Computed values

C12H4I4O2S4 in P-1, at 8 GPa | r2SCAN+rVV10 | longest H–X distance (X = first-shell neighbor) 1.075 angstrom | ΔV/V0 -20.94 %